| Formula | Case | Functional | Remark | ΔE of the transition state vs. lone neutral DB, free H<sub>2</sub> and one hole at E<sub>VBM</sub>(Si<sub>0.5</sub>Ge<sub>0.5</sub>) [eV] |
|---|---|---|---|---|
| SiO<sub>2</sub>/Si<sub>0.5</sub>Ge<sub>0.5</sub>(001) strained to Si | Si dangling bond (backed by two Si and one Ge, a model of the Pb1 centre) near the interface, 1.0 Å into the Si0.5Ge0.5 from interface 1, total charge +1, reaction: Si-H + H on an anion → bare Si + H2 | HISS | one path at one site in one model; the same calculation in HSE06 missed its lab check | 0.57 |